DFT results

- Pd<sub>3</sub>PtAl<sub>4</sub> (space group R3): DFT (r2SCAN) worst-axis ρ<sub>0λ</sub> 23.8 ×10⁻¹⁶ Ω m²
- ScTa2NbC4 (space group P2/m): DFT (r2SCAN) worst-axis ρ<sub>0λ</sub> 13.5 ×10⁻¹⁶ Ω m²
- InGa (space group Pmmn): DFT (r2SCAN) worst-axis ρ<sub>0λ</sub> 8.71 ×10⁻¹⁶ Ω m²
- Sc5Pt9Ge7 (space group P-6): DFT (r2SCAN) worst-axis ρ<sub>0λ</sub> 112 ×10⁻¹⁶ Ω m²
- PuIr<sub>6</sub>Si<sub>4</sub> (space group P-6m2): DFT (r2SCAN) worst-axis ρ<sub>0λ</sub> 52.1 ×10⁻¹⁶ Ω m²
- FePd<sub>6</sub>Sb (space group P4/mmm): DFT (r2SCAN) worst-axis ρ<sub>0λ</sub> 38.5 ×10⁻¹⁶ Ω m²
- ZrPt<sub>5</sub>Au<sub>2</sub> (space group Fmmm): DFT (r2SCAN) worst-axis ρ<sub>0λ</sub> 29.7 ×10⁻¹⁶ Ω m²
- Sr2Mg3ZnSn4 (space group P-4m2): DFT (r2SCAN) worst-axis ρ<sub>0λ</sub> 409 ×10⁻¹⁶ Ω m²
- Hg (space group R-3m): DFT (r2SCAN) worst-axis ρ<sub>0λ</sub> 14.0 ×10⁻¹⁶ Ω m²
- BaNi<sub>2</sub>Al<sub>2</sub> (space group P4/nmm): DFT (r2SCAN) worst-axis ρ<sub>0λ</sub> 35.9 ×10⁻¹⁶ Ω m²
- LaRhCuSn<sub>2</sub> (space group P4/nmm): DFT (r2SCAN) worst-axis ρ<sub>0λ</sub> 20.2 ×10⁻¹⁶ Ω m²
- Zr<sub>13</sub>Zn<sub>2</sub> (space group P-1): DFT (r2SCAN) worst-axis ρ<sub>0λ</sub> 33.5 ×10⁻¹⁶ Ω m²
- Sc<sub>2</sub>Rh<sub>3</sub>Au<sub>3</sub> (space group Pmmm): DFT (r2SCAN) worst-axis ρ<sub>0λ</sub> 16.2 ×10⁻¹⁶ Ω m²
- ScZrPt<sub>2</sub>Sn<sub>2</sub> (space group R3m): DFT (r2SCAN) worst-axis ρ<sub>0λ</sub> 35.5 ×10⁻¹⁶ Ω m²
- Ti<sub>2</sub>Ni<sub>2</sub>Ag (space group P4/mbm): DFT (r2SCAN) worst-axis ρ<sub>0λ</sub> 14.9 ×10⁻¹⁶ Ω m²
- Mg2Rh5B4 (space group Fmmm): DFT (r2SCAN) worst-axis ρ<sub>0λ</sub> 21.7 ×10⁻¹⁶ Ω m²
- Ca<sub>2</sub>Hg (space group Pnma): DFT (r2SCAN) worst-axis ρ<sub>0λ</sub> 33.7 ×10⁻¹⁶ Ω m²
- La<sub>2</sub>CoIr<sub>3</sub>Ge<sub>4</sub> (space group P-4m2): DFT (r2SCAN) worst-axis ρ<sub>0λ</sub> 56.8 ×10⁻¹⁶ Ω m²
- AcRuPN (space group P4/nmm): DFT (r2SCAN) worst-axis ρ<sub>0λ</sub> 24.7 ×10⁻¹⁶ Ω m²
- TiIrO<sub>4</sub> (space group Cmmm): DFT (r2SCAN) worst-axis ρ<sub>0λ</sub> 18.2 ×10⁻¹⁶ Ω m²
- Ni<sub>2</sub>Pd<sub>4</sub>P<sub>3</sub> (space group Amm2): DFT (r2SCAN) worst-axis ρ<sub>0λ</sub> 15.1 ×10⁻¹⁶ Ω m²
- PdZn15 (space group P-6m2): DFT (r2SCAN) worst-axis ρ<sub>0λ</sub> 13.6 ×10⁻¹⁶ Ω m²
- Fe2Rh3Ir4 (space group C2/m): DFT (r2SCAN) worst-axis ρ<sub>0λ</sub> 21.4 ×10⁻¹⁶ Ω m²
- Mn<sub>2</sub>Pd<sub>3</sub>Au<sub>4</sub> (space group C2/m): DFT (r2SCAN) worst-axis ρ<sub>0λ</sub> 24.3 ×10⁻¹⁶ Ω m²
- Ag<sub>4</sub>Au<sub>4</sub>In<sub>3</sub> (space group Immm): DFT (r2SCAN) worst-axis ρ<sub>0λ</sub> 14.3 ×10⁻¹⁶ Ω m²
- Ru3AlGe2 (space group P4/mmm): DFT (r2SCAN) worst-axis ρ<sub>0λ</sub> 14.9 ×10⁻¹⁶ Ω m²
- Pt<sub>2</sub>AuZn (space group R-3m): DFT (r2SCAN) worst-axis ρ<sub>0λ</sub> 14.1 ×10⁻¹⁶ Ω m²
- Ni4Ir2Pt3 (space group C2/m): DFT (r2SCAN) worst-axis ρ<sub>0λ</sub> 10.1 ×10⁻¹⁶ Ω m², current spin polarization 24 %
- CrMnCo<sub>2</sub> (space group I4/mmm): DFT (r2SCAN) worst-axis ρ<sub>0λ</sub> 54.3 ×10⁻¹⁶ Ω m²
- MgTa2Ir3 (space group P4/mmm): DFT (r2SCAN) worst-axis ρ<sub>0λ</sub> 15.1 ×10⁻¹⁶ Ω m²
- Ba<sub>2</sub>Au<sub>3</sub>Zn<sub>4</sub>Al (space group P-4m2): DFT (r2SCAN) worst-axis ρ<sub>0λ</sub> 36.9 ×10⁻¹⁶ Ω m²
- Zr<sub>2</sub>Ni<sub>4</sub>GaSb (space group P-3m1): DFT (r2SCAN) worst-axis ρ<sub>0λ</sub> 36.8 ×10⁻¹⁶ Ω m²